## tetragonal Co2MgScY in I-4m2
AM05 results
remark: doubtful: it includes the strain energy of another functional's geometry
energy of formation: -0.04 eV per atom

## hexagonal ordered GdNiGe0.5Si0.5 in P-6m2
GGA-PBEsol results
energy of formation: -0.78 eV per atom

## triclinic AlBeInSeTe3 in P1
GGA-PBEsol results
energy of formation: -0.42 eV per atom

## TiCdGa2 in P4/mmm
MS-PBEl results
energy of formation: -0.28 eV per atom

## trigonal HfS2Se4Zr2 in P3m1
r2SCAN+D3(BJ) results
energy of formation: -1.67 eV per atom

## Ba3CaZn4Ge4 in C2/m
r²SCAN results
energy of formation: -0.58 eV per atom

## orthorhombic Pb3S2Se in Immm
rSCAN results
energy of formation: -0.68 eV per atom

## Lu2S2Se in Immm
SCAN results
remark: doubtful: it includes the strain energy of another functional's geometry
energy of formation: -2.21 eV per atom

## tetragonal SSeSnSr in P4/mmm
HSE results
energy of formation: -1.29 eV per atom

## tetragonal Cu4Pd in I4/m
AM05 results
energy of formation: -0.07 eV per atom

## monoclinic Br4Cl2HfTl2 in C2/m
LDA results
remark: doubtful: it includes the strain energy of another functional's geometry
energy of formation: -1.48 eV per atom

## Sr2N2H in C2/c
PET-OMat-S (machine-learned potential) results
energy of formation: -0.58 eV per atom

## cubic CuNi4W in F-43m
r²SCAN results
energy of formation: 0.10 eV per atom

## sulvanite-type Cu3Te4V
SCAN results
remark: doubtful: it includes the strain energy of another functional's geometry
energy of formation: -0.29 eV per atom

## rhombohedral C3Mo2Nb3Ti in R3
HSE results
energy of formation: -0.53 eV per atom

## trigonal NaSTl in P3m1
LDA results
energy of formation: -0.70 eV per atom

## SrMg6InGa in P4mm
HSE results
energy of formation: -0.18 eV per atom

## tetragonal NiSi2Zr in P4/nmm
GGA-PBEsol results
energy of formation: -0.76 eV per atom

## cubic Ir2ScZr in Fm-3m
GGA-PBEsol results
energy of formation: -0.90 eV per atom

## orthorhombic HfS2 in Pbcn
MS-B86bl results
energy of formation: -1.40 eV per atom

## monoclinic CaClO2Sb in P2_1/m
GGA-PBEsol results
energy of formation: -2.14 eV per atom

## BeHgZn2Te4 in I-4
r²SCAN results
energy of formation: -0.43 eV per atom

## orthorhombic ordered SrSe0.25Te0.75 in Cmmm
GGA-PBEsol results
energy of formation: -1.81 eV per atom

## LaInAl2N4 in I-4
r²SCAN results
energy of formation: -1.12 eV per atom